Simulation summary

Formula  Space group  Case  Functional  Remark  Result
gold vanadium oxide (AuVO3)  #148  -  OFR2  -  direction-averaged hole mass mh (harmonic mean) 1.655 mₑ
Li-Y-Pd-Pb compound LiYPdPb  #216  -  PBE0  -  calculated energy gap 1.01 eV
Co-Fe-Al compound Co2FeAl  #225  (001)-plane biaxial strain: -2%  SevenNet-0 (machine-learned potential)  -  volume per atom 11.5 Å³/atom
Ba2HfS2Se2  I4/mmm  -  r²SCAN  without LO-TO splitting  highest phonon wavenumber at q = 0 (without LO–TO splitting) 343 cm^-1
HfSnSe2Te2  C2/m  -  DFT-LDA  -  density of states N(E) averaged over approximately EF ± 0.4 eV 0.201 states/eV per atom
strontium aluminum phosphide (SrAl2P2)  #166  -  PET-OMat-S (machine-learned potential)  -  elastic constant C44 42.35 GPa; Poisson's ratio (Voigt–Reuss–Hill average) 0.217; speed of sound (longitudinal, polycrystalline) 6.488 km/s; polycrystalline shear wave velocity 3.898 km/s; Debye temperature from elastic constants 451.2 K
indium gallium sulfide (InGaS2)  #46  -  r²SCAN  -  mean clamped-ion dielectric constant 8.339; orientationally averaged refractive index in the long-wavelength limit 2.888
Sr-Cu compound SrCu2  #227  -  r²SCAN  -  formation enthalpy 0.11 eV per atom
Br2 O4 Sr1  #68  -  DD-RSH-CAM  -  calculated minimum direct energy gap 5.698 eV
La-In-Ga-Sn compound LaInGaSn  #47  -  r²SCAN  -  volume per atom 25.6 Å³/atom
barium gold tin germanide (BaAuSn2Ge)  #107  -  HSE  -  density of states N(E) averaged over approximately EF ± 0.4 eV 0.225 states/eV per atom; Γ-point frequency of the computational cell's topmost phonon branch 196.4 cm^-1; E_mix (ref. BaAuSn3 and BaAuGe3, both I4mm) 6.703 meV per atom
NaAcPb2Se4  I4/mmm  -  r²SCAN  -  unit cell dimension a 6.198 Å; lattice parameter c 12.42 Å; density ρ 6.822 g/cm^3; ⟨dNN⟩ 3.099 Å
V-Co compound VCo  #221  -  DFT-LDA  -  formation enthalpy -0.07 eV per atom
As3 Ga2 In2 Sb1  #156  -  r²SCAN  -  lowest optical-branch frequency at the BZ center (negative for an imaginary mode) 30.72 cm^-1
As1 B5 P3 Sb1  #160  -  PET-MAD-S 1.6 (machine-learned potential)  -  elastic constant C44 115.0 GPa; Poisson's ratio (Voigt–Reuss–Hill average) 0.165; empirically estimated Vickers hardness 19.42 GPa; speed of sound (longitudinal, polycrystalline) 8.642 km/s; polycrystalline shear wave velocity 5.473 km/s; Debye temperature from elastic constants 756.6 K
Be2 Cd1 S2 Se1  #44  uniaxial strain ∥ [100]: +1.6%  r²SCAN  -  volume per atom 18.5 Å³/atom